Computed values

r2SCAN+SOC run on orthorhombic PtPdAl (Pnma, No. 62), Si_Al defect, 1 of 8 replaced finished: density of electronic states g(E) within roughly 0.4 eV on either side of the Fermi level = 0.324 states/eV per atom
DFT-r2SCAN run on Sc2FeCo3 (R-3m), Au substituting for Fe, 1 in 4 finished: substitution energy = 0.07 eV